DFT results

| compound | symmetry | system | theory | result | measured |
|---|---|---|---|---|---|
| orthorhombic Cu2MgSiSeS3 | #31 | - | r2SCAN | magnetic moment per atom 0.0 μB per atom | - |
| hexagonal ZrN | #194 | (10-10) surface | r2SCAN | electron work function 3.1 eV | ZrN (Fm-3m): work function 3.9 eV |
| orthorhombic K5AsS4Br2 | #38 | - | r2SCAN+rVV10 | calculated band-gap energy 2.5 eV | - |
| trigonal FeZrSbO6 | #149 | - | r2SCAN+U | formation energy -2.4 eV/atom | - |